Computed values

Q: What does AM05 give for AgMgY₂ (Amm2) (remark: doubtful: it includes the strain energy of another functional's geometry)?
A: The heat of formation is -0.1 eV per atom.

Q: What does PET-OMat-S (machine-learned potential) give for GeHfTa (I4/mmm)?
A: The heat of formation is -0.6 eV per atom.

Task: estimate the SCAN result for CdGa₂Sc₂ (P4/mbm) (remark: doubtful: it includes the strain energy of another functional's geometry).
Answer: heat of formation -0.6 eV per atom

Task: estimate the MS1 result for Cd₂GeSe₄ (I-42m) (remark: doubtful: it includes the strain energy of another functional's geometry).
Answer: heat of formation -0.5 eV per atom

Q: What does PBEsol give for Cu₄NbRu (F-43m)?
A: The heat of formation is 0.0 eV per atom.

Q: What does r²SCAN give for Ag5Al (Cmmm)?
A: The heat of formation is 0.0 eV per atom.

Q: What does SevenNet-l3i5 (machine-learned potential) give for GeZrTi2O8 (P422)?
A: The heat of formation is -2.5 eV per atom.

Q: What does PET-OMat-S (machine-learned potential) give for Ni2Co2PtAl5 (C2/m)?
A: The heat of formation is -0.7 eV per atom.

Q: What does LDA give for C₆Np (P4/mmm) (remark: not the ground state)?
A: The heat of formation is 2.1 eV per atom.

Task: estimate the TPSS result for GeSSb₄Te₆ (P-3m1) (remark: doubtful: it includes the strain energy of another functional's geometry).
Answer: heat of formation -0.1 eV per atom

Q: What does PET-OMat-S (machine-learned potential) give for Cr₃Fe₅ (Cmmm)?
A: The heat of formation is 0.1 eV per atom.

Task: estimate the LDA result for CoCu8 (I4/mmm) (remark: doubtful: it includes the strain energy of another functional's geometry).
Answer: heat of formation 0.1 eV per atom